Relaxed structures from a DFT study of Te on Sb's site at the Sb core of the 90° Shockley partial in GaSb (F-43m)

They can include metastable forms and reference structures, such as a clean host or a free molecule. Learned potentials proposed many of the starting structures, and made any amorphous part.

The defect in the dipole's cell (Ga288Sb287Te, net moment 1 μB), relaxed in r2SCAN:
576
Lattice="21.2393 -21.3152 0.0118 23.7565 21.3152 -0.032 0 0 17.3492" pbc="T T T"
Sb 22.123 -18.214 0.022
Ga 24.599 -17.313 0.017
Sb 24.489 -14.659 0.011
Sb 16.96 -14.64 0.019
Ga 19.486 -13.761 0.019
Ga 26.955 -13.727 0.002
Sb 11.88 -11.093 0.026
Sb 19.44 -11.097 0.012
Sb 26.913 -11.089 -0.002
Ga 21.952 -10.213 0.007
Sb 21.981 -7.552 0.006
Ga 24.489 -6.66 0
Ga 31.894 -6.737 0.008
Ga 9.303 -6.621 0.021
Ga 16.984 -6.646 0.002
Sb 31.916 -4.1 -0.004
Sb 39.184 -4.063 0.006
Sb 9.215 -3.957 0.022
Sb 17.105 -3.985 -0.005
Sb 24.605 -3.999 -0.002
Ga 4.152 -3.105 0.023
Ga 19.655 -3.108 -0.001
Sb 20.009 -0.46 -0.001
Sb 41.376 -0.467 -0.007
Ga 38.836 0.275 0.013
Ga 1.245 0.444 0.044
Sb 22.853 3.104 -0.006
Te 38.335 3.056 0.018
Sb 15.518 3.234 -0.002
Ga 25.378 4.009 -0.008
Ga 40.935 4.024 -0.005
Ga 17.996 4.057 -0.001
Sb 33.087 6.606 0.019
Sb 18.066 6.69 0.001
Sb 25.498 6.666 -0.004
Ga 28.019 7.547 0
Ga 35.611 7.528 0.003
Ga 20.548 7.57 -0.006
Sb 20.571 10.217 0
Sb 28.061 10.21 -0.002
Ga 15.608 11.053 0.018
Ga 23.059 11.109 -0.008
Ga 30.577 11.097 0.012
Sb 23.023 13.763 -0.008
Sb 30.555 13.766 -0.002
Ga 18.04 14.604 -0.006
Ga 25.515 14.654 -0.009
Sb 25.413 17.31 -0.013
Ga 20.394 18.176 -0.005
Ga 34.395 -3.287 0.137
Sb 3.784 -0.45 0.105
Ga 8.605 0.428 0.081
Ga 33.06 3.917 0.057
Sb 15.577 13.69 0.056
Ga 14.949 0.676 0.341
Sb 34.849 -0.722 0.531
Ga 12.661 0.663 1.341
Sb 13.229 -3.861 2.005
Sb 11.88 3.154 2.023
Sb 30.629 -11.099 2.14
Ga 13.174 -6.549 2.097
Ga 15.858 -3.046 2.142
Sb 31.065 -0.507 2.114
Sb 37.466 -0.537 2.104
Sb 23.724 -0.445 2.149
Ga 26.276 0.456 2.092
Sb 26.635 3.104 2.149
Ga 7.035 4.053 2.124
Ga 14.289 4.149 2.131
Ga 9.42 7.59 2.095
Sb 18.389 -18.213 2.213
Ga 20.881 -17.297 2.189
Sb 20.754 -14.645 2.185
Sb 28.193 -14.624 2.153
Ga 15.662 -13.794 2.2
Ga 23.249 -13.759 2.176
Sb 15.652 -11.106 2.176
Sb 23.2 -11.104 2.172
Ga 33.129 -10.283 2.155
Ga 10.619 -10.161 2.199
Ga 18.178 -10.209 2.185
Ga 25.69 -10.208 2.17
Sb 33.116 -7.658 2.157
Sb 25.709 -7.557 2.168
Sb 10.634 -7.465 2.184
Sb 18.212 -7.536 2.188
Ga 20.74 -6.659 2.177
Ga 28.203 -6.68 2.157
Sb 5.459 -3.969 2.201
Sb 20.863 -3.996 2.182
Sb 28.291 -4.025 2.158
Ga 30.785 -3.166 2.172
Ga 23.39 -3.095 2.164
Ga 37.987 -3.141 2.175
Ga 7.966 -3.022 2.235
Sb 16.412 -0.431 2.242
Ga 18.903 0.447 2.199
Ga 42.539 0.449 2.176
Sb 4.599 3.098 2.175
Sb 19.148 3.103 2.17
Ga 21.643 4.003 2.166
Ga 29.205 3.964 2.156
Sb 29.292 6.639 2.16
Sb 36.885 6.58 2.163
Sb 21.761 6.659 2.164
Sb 14.353 6.758 2.165
Ga 31.834 7.506 2.205
Ga 16.846 7.565 2.17
Ga 24.259 7.562 2.164
Sb 16.853 10.198 2.181
Sb 24.302 10.221 2.164
Sb 31.865 10.2 2.179
Ga 19.327 11.097 2.167
Ga 26.807 11.116 2.165
Sb 19.286 13.744 2.167
Sb 26.787 13.778 2.164
Ga 21.763 14.635 2.162
Ga 29.295 14.682 2.17
Sb 21.657 17.286 2.158
Ga 24.126 18.188 2.154
Sb 23.799 20.848 2.168
Ga 35.585 -6.784 2.259
Sb 35.564 -4.154 2.323
Ga 5.093 0.455 2.257
Sb 34.268 2.977 2.264
Ga 36.882 3.879 2.282
Sb 7.683 -0.359 2.419
Ga 33.535 0.392 2.521
Sb 12.671 -0.38 3.871
Ga 12.081 -2.975 4.228
Ga 29.863 0.436 4.247
Ga 38.812 0.43 4.22
Ga 10.675 4.107 4.222
Sb 10.659 6.735 4.248
Sb 24.484 -14.658 4.346
Ga 26.963 -13.769 4.336
Sb 19.452 -11.096 4.346
Sb 26.908 -11.124 4.334
Ga 29.39 -10.254 4.315
Ga 14.393 -10.159 4.335
Ga 21.96 -10.213 4.342
Sb 21.989 -7.556 4.339
Sb 29.381 -7.622 4.324
Sb 14.41 -7.466 4.305
Ga 31.88 -6.847 4.323
Ga 24.49 -6.658 4.334
Sb 31.883 -4.231 4.315
Sb 24.604 -4.003 4.329
Sb 39.21 -4.043 4.341
Ga 19.619 -3.085 4.347
Ga 27.108 -3.111 4.323
Sb 27.375 -0.457 4.304
Sb 41.347 -0.472 4.329
Ga 1.262 0.455 4.345
Sb 15.437 3.1 4.275
Sb 22.866 3.106 4.33
Sb 30.433 3.054 4.349
Sb 8.209 3.226 4.327
Ga 17.922 3.985 4.331
Ga 25.393 4.007 4.32
Ga 40.85 4.021 4.334
Sb 18.035 6.64 4.336
Sb 25.513 6.671 4.325
Ga 20.522 7.537 4.33
Ga 35.62 7.507 4.349
Ga 13.131 7.602 4.332
Ga 28.035 7.562 4.323
Sb 13.121 10.224 4.335
Sb 20.557 10.19 4.33
Sb 28.086 10.235 4.327
Ga 23.044 11.093 4.333
Ga 30.608 11.145 4.337
Sb 23.011 13.749 4.332
Sb 30.62 13.833 4.331
Ga 18.05 14.623 4.339
Ga 25.501 14.64 4.33
Sb 25.39 17.295 4.327
Ga 20.423 18.188 4.331
Sb 22.128 -18.208 4.36
Ga 24.605 -17.307 4.356
Sb 16.983 -14.641 4.358
Ga 19.494 -13.754 4.353
Sb 11.881 -11.107 4.357
Ga 16.957 -6.608 4.354
Ga 9.387 -6.499 4.361
Sb 17.045 -3.936 4.363
Sb 9.415 -3.789 4.363
Ga 4.118 -3.119 4.357
Sb 3.769 -0.459 4.36
Sb 19.985 -0.439 4.42
Ga 15.155 0.428 4.391
Ga 22.533 0.455 4.355
Sb 38.355 3.07 4.359
Sb 33.089 6.582 4.398
Ga 15.619 11.045 4.356
Sb 15.602 13.673 4.387
Ga 34.3 -3.294 4.497
Ga 33.058 3.883 4.454
Ga 8.795 0.659 4.694
Sb 33.838 -0.697 4.994
Ga 11.077 0.65 5.696
Sb 31.185 -0.662 6.247
Sb 37.72 -0.485 6.43
Sb 11.821 3.14 6.371
Ga 9.431 7.574 6.437
Sb 18.373 -18.206 6.534
Ga 20.867 -17.305 6.531
Sb 20.749 -14.649 6.525
Sb 28.191 -14.614 6.521
Ga 23.244 -13.765 6.519
Ga 15.705 -13.737 6.521
Sb 15.676 -11.069 6.5
Sb 23.195 -11.11 6.514
Sb 30.634 -11.104 6.481
Ga 10.62 -10.168 6.526
Ga 18.198 -10.194 6.512
Ga 25.684 -10.218 6.501
Ga 33.12 -10.248 6.514
Sb 25.7 -7.569 6.503
Sb 33.113 -7.622 6.519
Sb 10.634 -7.472 6.526
Sb 18.23 -7.533 6.505
Ga 20.754 -6.657 6.506
Ga 28.194 -6.707 6.494
Ga 13.169 -6.553 6.495
Sb 28.26 -4.063 6.495
Sb 5.431 -4.004 6.516
Sb 20.875 -4 6.5
Sb 13.217 -3.862 6.483
Ga 30.75 -3.258 6.462
Ga 37.974 -3.152 6.503
Ga 7.926 -3.051 6.512
Ga 23.401 -3.1 6.5
Sb 23.741 -0.452 6.512
Ga 26.245 0.478 6.488
Ga 42.574 0.461 6.48
Sb 4.597 3.112 6.516
Sb 19.124 3.092 6.504
Sb 26.616 3.12 6.498
Ga 14.306 4.004 6.46
Ga 21.634 3.99 6.495
Ga 29.169 4.004 6.488
Ga 37.039 3.995 6.534
Ga 7.044 4.066 6.522
Sb 14.331 6.654 6.479
Sb 21.754 6.652 6.499
Sb 29.278 6.668 6.501
Sb 36.952 6.661 6.511
Ga 16.816 7.529 6.504
Ga 24.258 7.547 6.494
Ga 31.815 7.542 6.534
Sb 16.842 10.171 6.522
Sb 24.299 10.206 6.498
Sb 31.858 10.223 6.512
Ga 19.322 11.069 6.498
Ga 26.804 11.095 6.497
Sb 19.295 13.717 6.493
Sb 26.775 13.756 6.496
Ga 21.765 14.637 6.503
Ga 29.28 14.653 6.494
Sb 21.666 17.292 6.502
Ga 24.137 18.2 6.501
Sb 23.859 20.867 6.506
Ga 35.6 -6.793 6.564
Sb 35.576 -4.163 6.615
Ga 15.81 -3.005 6.555
Sb 7.342 -0.435 6.617
Ga 4.864 0.45 6.568
Ga 18.673 0.451 6.58
Sb 34.525 3.051 6.618
Sb 16.071 -0.346 6.738
Ga 35.275 0.479 6.88
Sb 11.075 -0.413 8.204
Ga 30.122 0.444 8.515
Ga 29.415 -10.209 8.65
Sb 14.445 -7.514 8.642
Ga 11.713 -3.005 8.555
Sb 27.537 -0.456 8.585
Sb 41.398 -0.466 8.65
Ga 38.908 0.427 8.579
Sb 30.471 3.087 8.626
Ga 10.688 4.086 8.558
Sb 10.649 6.712 8.605
Ga 13.133 7.556 8.644
Sb 22.129 -18.208 8.701
Ga 24.603 -17.308 8.694
Sb 24.495 -14.652 8.686
Sb 16.977 -14.636 8.692
Ga 19.488 -13.747 8.693
Ga 26.961 -13.718 8.678
Sb 11.88 -11.093 8.699
Sb 19.447 -11.086 8.687
Sb 26.923 -11.077 8.673
Ga 14.404 -10.19 8.671
Ga 21.957 -10.205 8.681
Sb 29.429 -7.564 8.663
Sb 21.985 -7.546 8.681
Ga 24.492 -6.656 8.674
Ga 31.92 -6.702 8.68
Ga 9.303 -6.621 8.695
Ga 16.983 -6.644 8.676
Sb 31.967 -4.051 8.673
Sb 39.208 -4.094 8.652
Sb 9.215 -3.957 8.698
Sb 17.103 -3.984 8.669
Sb 24.608 -3.995 8.672
Ga 4.154 -3.106 8.703
Ga 19.653 -3.106 8.674
Ga 27.119 -3.098 8.658
Sb 20.007 -0.459 8.675
Ga 1.269 0.452 8.744
Ga 22.519 0.459 8.657
Sb 8.27 3.106 8.661
Sb 22.852 3.106 8.669
Sb 38.354 3.06 8.688
Sb 15.518 3.233 8.672
Ga 33.072 3.909 8.723
Ga 25.378 4.011 8.666
Ga 40.848 4.02 8.675
Ga 17.995 4.057 8.672
Sb 33.095 6.603 8.689
Sb 18.065 6.69 8.674
Sb 25.497 6.668 8.67
Ga 28.019 7.547 8.674
Ga 35.622 7.528 8.672
Ga 20.548 7.571 8.668
Sb 13.126 10.183 8.65
Sb 20.57 10.218 8.673
Sb 28.061 10.21 8.673
Ga 15.609 11.048 8.69
Ga 23.06 11.106 8.668
Ga 30.578 11.098 8.684
Sb 15.584 13.683 8.726
Sb 23.025 13.76 8.671
Sb 30.555 13.767 8.672
Ga 18.054 14.581 8.658
Ga 25.516 14.653 8.669
Sb 25.415 17.309 8.668
Ga 20.406 18.182 8.665
Ga 34.47 -3.264 8.83
Sb 3.8 -0.449 8.795
Ga 8.604 0.428 8.758
Ga 14.949 0.675 9.015
Sb 34.994 -0.683 9.311
Ga 12.661 0.662 10.015
Sb 37.609 -0.652 10.612
Sb 13.229 -3.86 10.68
Sb 11.88 3.153 10.697
Sb 28.193 -14.624 10.829
Sb 15.652 -11.104 10.849
Sb 23.204 -11.101 10.846
Sb 30.628 -11.1 10.814
Ga 33.127 -10.288 10.827
Ga 25.693 -10.203 10.844
Sb 33.113 -7.663 10.829
Sb 25.715 -7.552 10.84
Ga 28.209 -6.673 10.829
Ga 13.174 -6.548 10.772
Sb 28.301 -4.017 10.827
Ga 38.003 -3.267 10.84
Ga 30.796 -3.155 10.843
Ga 23.389 -3.093 10.837
Ga 15.858 -3.045 10.817
Sb 31.086 -0.495 10.767
Sb 23.725 -0.444 10.823
Ga 26.276 0.458 10.763
Ga 42.519 0.466 10.837
Sb 19.148 3.104 10.844
Sb 26.635 3.105 10.822
Ga 36.922 3.86 10.839
Ga 21.643 4.005 10.841
Ga 29.207 3.963 10.827
Ga 7.035 4.053 10.8
Ga 14.289 4.147 10.805
Sb 29.293 6.639 10.833
Sb 36.884 6.569 10.832
Sb 21.759 6.662 10.839
Sb 14.353 6.756 10.839
Ga 9.42 7.588 10.769
Ga 16.847 7.562 10.844
Ga 24.259 7.562 10.839
Sb 24.302 10.221 10.841
Ga 19.328 11.094 10.844
Ga 26.807 11.114 10.84
Sb 19.286 13.74 10.846
Sb 26.788 13.776 10.841
Ga 21.762 14.634 10.839
Ga 29.296 14.68 10.846
Sb 21.653 17.286 10.833
Ga 24.122 18.191 10.832
Sb 23.782 20.851 10.849
Sb 18.392 -18.196 10.861
Ga 20.882 -17.293 10.866
Sb 20.757 -14.641 10.856
Ga 15.655 -13.791 10.855
Ga 23.25 -13.755 10.851
Ga 10.62 -10.161 10.87
Ga 18.177 -10.206 10.857
Sb 10.635 -7.464 10.859
Sb 18.211 -7.534 10.862
Ga 35.589 -6.82 10.934
Ga 20.74 -6.657 10.851
Sb 5.46 -3.971 10.878
Sb 20.863 -3.994 10.856
Ga 7.967 -3.023 10.912
Sb 16.413 -0.431 10.918
Ga 18.903 0.448 10.875
Ga 5.101 0.456 10.943
Sb 34.28 3.004 10.944
Sb 4.6 3.098 10.852
Ga 31.835 7.509 10.868
Sb 16.854 10.194 10.855
Sb 31.866 10.202 10.85
Sb 35.562 -4.192 11.018
Sb 7.688 -0.359 11.099
Ga 33.542 0.431 11.21
Sb 12.671 -0.38 12.547
Ga 12.081 -2.974 12.903
Sb 41.229 -0.473 12.94
Ga 29.88 0.431 12.915
Ga 38.654 0.432 12.913
Sb 15.437 3.1 12.95
Ga 10.676 4.105 12.897
Sb 10.658 6.733 12.922
Sb 22.13 -18.208 13.033
Ga 24.607 -17.307 13.033
Sb 24.483 -14.659 13.021
Sb 16.974 -14.647 13.016
Ga 19.488 -13.759 13.02
Ga 26.962 -13.77 13.012
Sb 11.881 -11.105 13.032
Sb 19.449 -11.1 13.018
Sb 26.907 -11.124 13.008
Ga 29.389 -10.255 12.99
Ga 14.393 -10.158 13.006
Ga 21.958 -10.216 13.014
Sb 21.988 -7.558 13.012
Sb 29.378 -7.623 12.997
Sb 14.411 -7.465 12.981
Ga 31.878 -6.852 12.997
Ga 24.49 -6.658 13.006
Ga 16.958 -6.608 13.029
Ga 9.388 -6.5 13.036
Sb 31.876 -4.236 12.987
Sb 39.202 -4.06 13.047
Sb 24.604 -4.002 12.999
Sb 17.046 -3.936 13.038
Sb 9.417 -3.79 13.039
Ga 4.116 -3.119 13.033
Ga 19.62 -3.085 13.021
Ga 27.107 -3.109 12.991
Sb 3.76 -0.46 13.037
Sb 27.384 -0.455 12.971
Ga 1.248 0.452 13.021
Ga 22.535 0.455 13.03
Sb 22.867 3.106 13.005
Sb 30.432 3.055 13.025
Sb 38.329 3.084 12.99
Sb 8.21 3.224 13.002
Ga 17.922 3.986 13.007
Ga 25.394 4.005 12.994
Ga 40.845 4.013 12.98
Sb 18.035 6.64 13.012
Sb 25.513 6.669 13
Ga 20.521 7.539 13.007
Ga 35.62 7.51 13.003
Ga 13.13 7.598 13.006
Ga 28.036 7.56 12.997
Sb 13.119 10.22 13.008
Sb 20.555 10.192 13.009
Sb 28.087 10.233 13.002
Ga 15.619 11.031 13.032
Ga 23.043 11.094 13.01
Ga 30.609 11.144 13.01
Sb 23.008 13.75 13.01
Sb 30.622 13.832 13.006
Ga 18.046 14.605 13.024
Ga 25.499 14.64 13.005
Sb 25.388 17.295 13.002
Ga 20.404 18.189 12.997
Sb 19.987 -0.438 13.096
Ga 15.155 0.429 13.066
Ga 33.046 3.908 13.11
Sb 33.084 6.599 13.069
Sb 15.6 13.656 13.069
Ga 34.292 -3.299 13.177
Ga 8.8 0.66 13.371
Sb 33.792 -0.702 13.639
Ga 11.08 0.651 14.373
Sb 31.168 -0.679 14.932
Sb 11.823 3.141 15.046
Ga 30.733 -3.278 15.136
Sb 37.624 -0.478 15.148
Ga 42.481 0.435 15.123
Ga 14.307 4.006 15.136
Ga 36.982 4.022 15.124
Ga 9.431 7.571 15.111
Sb 18.366 -18.222 15.175
Ga 20.868 -17.31 15.202
Sb 20.74 -14.655 15.195
Sb 28.19 -14.616 15.195
Ga 23.239 -13.771 15.192
Ga 15.712 -13.739 15.181
Sb 15.676 -11.07 15.173
Sb 23.189 -11.115 15.187
Sb 30.631 -11.108 15.155
Ga 33.117 -10.254 15.187
Ga 10.62 -10.168 15.2
Ga 18.199 -10.197 15.185
Ga 25.679 -10.223 15.175
Sb 25.693 -7.574 15.176
Sb 33.105 -7.63 15.194
Sb 10.635 -7.472 15.201
Sb 18.23 -7.536 15.179
Ga 35.592 -6.802 15.238
Ga 20.754 -6.659 15.18
Ga 28.186 -6.714 15.168
Ga 13.169 -6.553 15.17
Sb 28.243 -4.07 15.165
Sb 5.433 -4.006 15.189
Sb 20.877 -4.001 15.174
Sb 13.218 -3.862 15.159
Ga 37.944 -3.151 15.199
Ga 7.926 -3.051 15.186
Ga 23.403 -3.101 15.172
Ga 15.811 -3.005 15.23
Sb 23.748 -0.453 15.185
Ga 4.864 0.449 15.239
Ga 26.255 0.474 15.161
Sb 4.599 3.11 15.19
Sb 19.124 3.092 15.179
Sb 26.616 3.118 15.173
Ga 21.634 3.989 15.17
Ga 29.167 4.003 15.164
Ga 7.046 4.065 15.197
Sb 14.331 6.655 15.155
Sb 21.755 6.651 15.174
Sb 29.277 6.667 15.176
Sb 36.95 6.681 15.186
Ga 16.817 7.528 15.181
Ga 24.258 7.546 15.169
Ga 31.811 7.547 15.208
Sb 16.841 10.17 15.201
Sb 24.299 10.206 15.173
Sb 31.857 10.226 15.189
Ga 19.32 11.072 15.179
Ga 26.804 11.094 15.171
Sb 19.288 13.721 15.184
Sb 26.776 13.756 15.17
Ga 21.757 14.643 15.176
Ga 29.28 14.651 15.168
Sb 21.653 17.302 15.173
Ga 24.127 18.201 15.171
Sb 23.798 20.863 15.159
Sb 35.553 -4.176 15.296
Sb 7.343 -0.436 15.29
Ga 18.674 0.452 15.255
Sb 34.49 3.058 15.288
Sb 16.072 -0.346 15.414
Ga 35.152 0.475 15.548
Sb 11.076 -0.413 16.88
Ga 11.713 -3.005 17.229
Ga 30.125 0.438 17.203
Ga 10.689 4.087 17.233
Ga 14.405 -10.193 17.347
Ga 29.403 -10.226 17.324
Sb 29.406 -7.587 17.338
Sb 14.445 -7.516 17.317
Ga 27.116 -3.103 17.336
Sb 27.539 -0.46 17.264
Ga 22.522 0.457 17.33
Sb 8.272 3.106 17.335
Sb 30.465 3.084 17.304
Sb 10.65 6.713 17.28
Ga 13.134 7.558 17.319
Sb 13.125 10.185 17.326
